DFT results

r2SCAN gives ZrTi₅S₈ [Cmmm, orthorhombic] (+3% uniaxial strain along [001]) a unit-cell parameter a of 6.900 Å, a b-axis lattice constant of 9.730 Å, a c-axis length of 7.247 Å, a calculated density of 4.007 g/cm3, a mean nearest-neighbour distance of 2.463 Å and a minimum first-shell distance around Ti of 2.433 Å.
r2SCAN gives Rh₃Te₄ [C2/m, monoclinic] (on the lattice of Ti3Te4) a calculated band gap of 0.00 eV. Measurements on unstrained Rh3Te4 (Cr3S4 type, C2/m) find a band gap of 0 eV (metallic, no gap).
MACE-MPA-0 (machine-learned potential) predicts that VReFe₄ [F-43m, cubic] (-1% biaxial strain in the (001) plane) has a strain energy Es of 2.883 meV per atom and an average in-plane stress (tensile positive) of -3.933 GPa.
MACE-MPA-0 (machine-learned potential) gives MoFeCo4Al2 [R-3m] a softest optical mode frequency at q = 0 (negative if unstable) of 116.1 cm^-1.
r2SCAN gives Rb₂ScSbS₄ [P2/m, monoclinic] a Debye temperature (elastic) of 312.1 K.
M05-2X gives MgZnS2 [Pmc21] (-3.6% uniaxial strain along [010]) a calculated Eg (direct) of 5.977 eV.
PBEsol predicts that HfCr₃N₂ [P4mm, tetragonal] (remark: doubtful) has a calculated band gap of 0.00 eV.
r2SCAN+D3(BJ) gives monoclinic benzene (C6H6) [P21/c] (at 1 GPa) (remark: without LO-TO splitting) a highest Γ-point phonon frequency of 3206 cm^-1.
LDA predicts that ZrSnTe10 [Amm2] has a density of states N(E) averaged over approximately EF ± 0.4 eV of 0.419 states/eV per atom.
PBEsol gives CoNi₂Ge₄ [R-3m, rhombohedral] a volume of 14.2 Å^3/atom.
r2SCAN predicts that MgZrPd2 [Fm-3m] has a density of states N(E) averaged over approximately EF ± 0.2 eV of 0.609 states/eV per atom, an average vF of 5.462 10⁵ m/s, a Hill-averaged shear modulus GH of 38.84 GPa, a modulus of elasticity (Hill average) of 106.1 GPa, a C11 of 168.4 GPa and a C12 of 113.2 GPa.
SevenNet-l3i5 (machine-learned potential) predicts that Ti₂OF₅ [Imm2, orthorhombic] has a Hill-averaged shear modulus GH of 54.86 GPa, a modulus of elasticity (Hill average) of 141.9 GPa, a ν_VRH of 0.293, a polycrystalline longitudinal sound velocity of 8.063 km/s, a polycrystalline transverse sound velocity of 4.363 km/s and a Debye temperature (elastic) of 589.2 K.
WC predicts that CsCl-type RhIn [Pm-3m] has a density of states N(E) averaged over approximately EF ± 0.2 eV of 0.622 states/eV per atom and an average vF of 3.768 10⁵ m/s.
HSE06+D3(BJ) predicts that InAlTeSe₂ [Cm, monoclinic] (on the lattice of InAlTeS2) has a CBM effective mass of 0.16 m₀.
WC+SOC gives HfAl₁₂ [Fm-3m, cubic] a density of states N(E) averaged over approximately EF ± 0.4 eV of 0.433 states/eV per atom.
SevenNet-l3i5 (machine-learned potential) predicts that Sr₃Ta₂TiO₉ [P-3m1, trigonal] has a formation energy from the elements of -3.00 eV atom⁻¹.